DFT results

wurtzite GaN (P63mc), F migration by the vacancy mechanism, path: the lowest for long-range travel within one plane, on N's site, paired with a vacancy of N, charge +3 by DFT (PBEsol) (remark: the pair may not be bound; a rival form or path lies close; not checked against measurements) → migration volume (positive if pressure raises the barrier) 4.2 Å^3, strain derivative of the migration barrier for biaxial strain in the (001) plane (tensile positive) -85 meV/%, (∂E_m/∂ε)_min over orientations, uniaxial stress along [100], tension positive -44 meV/%, maximum strain derivative of the migration barrier over orientations, uniaxial stress along [100] (tensile strain positive) -19 meV/%
pseudomorphic Ni film on Al(110), 1 ML thick by r²SCAN+rVV10 (remark: includes a change of the substrate itself; a form with a torn or sheared substrate is lower) → WF 4.66 eV, shortest bond from the contact layer to a substrate Al atom 2.26 Å, unsigned Hirshfeld spin moment per atom in the outermost layer 0.00 μ_B, d-band center of the topmost atomic layer (E_F = 0) -1.60 eV
amorphous In-Ga-O with In:Ga = 2:1, O atom (bonded to 2 In and 1 Ga; 2.65 Å from the defect) at an O vacancy holding one H (charge +1; as H on metal; the missing O was bonded to 3 In and 1 Ga; nearest metals In at 2.1 Å, Ga at 2.1 Å, In at 2.4 Å, In at 2.6 Å and In at 3.3 Å) by LAK on r²SCAN geometries (remark: such values missed their lab check; a learned potential made the glass) → ¹⁷O quadrupole coupling C_Q (eQV_zz/h) 3.36 MHz
InGaZnO₄ (amorphous, low density, 5.24 g/cm³), In atom (bonded to 5 O at 2.08 to 2.21 Å), quenched sample no. 4, free of defects by r²SCAN with semicore states (remark: such values missed their lab check, which had only other elements; a learned potential made the glass) → ¹¹⁵In NQCC (C_Q) 319 MHz
InF₃(011̄2), reaction In* + 3 F* + 3 Sn(acac)2(g) → In vacancy + In(acac)3(g) + 3 SnF(acac)(g) at a top In atom (originally bonded to 6 F), surface area of 1.17 nm² per cell by ωB97M-V//r²SCAN+rVV10 (remark: r2SCAN+rVV10 missed its lab check on which materials etch) → ΔE_overall per atom removed 2.64 eV
Ge–Ge bond cleavage in the SiGe cluster model GeH(SiH₃)₂-GeH₃ by HF₂⁻ in aqueous solution, 3 more waters included explicitly, 1 mol dm⁻³ etchant, proceeds directly with no adduct by LC-ωPBE-D3(BJ)/SMD//B3LYP-D4 (remark: this method missed its lab check; the change with temperature is unreliable; ωB97M-V's barriers for Ge and SiGe are far above those from measured etch rates) → common logarithm of the transition-state theory (TST) rate per bond per second in 1 molar etchant at 80 °C -15.4
dissociation of MoO₂Br* into MoO₂* and Br* on Si-terminated hexagonal MoSi₂(101̄1) by RPBE//rev-vdW-DF2 → energy barrier for the surface reaction from the adsorbed initial state 0.69 eV
monoclinic HfO₂, interstitial carbon, total magnetization (μB): 1 for q = -3, 0 for q = -4, metastable minimum for q = -3 by HSE06 hybrid DFT (remark: one charge is never the lowest (negative U); the same atoms are lower as another defect; such energies were too low in their lab check) → vertical emission energy for recombination of a conduction band electron with the defect in charge state -3 0.48 eV, vertical optical transition energy for electron ionization at q = -4 3.06 eV